Computed values

Si(001)-(2×1):H surface, apart from the reacting sites, reaction SiHCl3(g) → SiHCl2* + Cl* (dissociative adsorption) at the two atoms of one dimer (bare Si and bare Si), 2.36 nm² supercell / transition-state theory on HSE06-D3(BJ)//r2SCAN+rVV10 with a ωB97M-V cluster correction (remark: r2SCAN+rVV10 missed its lab check on barriers) / log10 of the rate in s⁻¹ per unoccupied site for gas-phase reactant at 1 Torr crossing the barrier at 400 °C 2.7 / log10 of the rate in s⁻¹ per unoccupied site for gas-phase reactant at 1 Torr crossing the barrier at 600 °C 2.4 / log10 of the rate in s⁻¹ per unoccupied site for gas-phase reactant at 1 Torr crossing the barrier at 800 °C 2.3 / log10 of the rate in s⁻¹ per unoccupied site for gas-phase reactant at 1 Torr crossing the barrier at 1000 °C 2.2 / log10[k(400 °C)/s⁻¹], starting from the adsorbed state 10.3 / log10[k(600 °C)/s⁻¹], starting from the adsorbed state 10.6
α-cristobalite SiO2(101) with 4.9 single silanols per nm², etch step (*O)2SiF2 + CF2(g) → (*O)SiF2-CF2-*O (CF2 inserting into the Si-O back bond; once the site has reacted with 1 HF), 1.63 nm² cell / transition-state theory on ωB97M-V//r2SCAN+rVV10 with a CCSD(T) cluster correction (remark: r2SCAN+rVV10 missed its lab check on barriers) / base-10 logarithm of the forward rate per unoccupied site in s⁻¹, from the gas at 1 Torr, 25 °C -10.2 / base-10 logarithm of the forward rate per unoccupied site in s⁻¹, from the gas at 1 Torr, 250 °C -5.5 / base-10 logarithm of the forward rate per unoccupied site in s⁻¹, from the gas at 1 Torr, 600 °C -2.8 / log10 of the kinetic constant in s⁻¹ for the adsorbed molecule passing over the barrier at 25 °C -4.4 / log10 of the kinetic constant in s⁻¹ for the adsorbed molecule passing over the barrier at 250 °C 2.2 / log10 of the kinetic constant in s⁻¹ for the adsorbed molecule passing over the barrier at 600 °C 5.7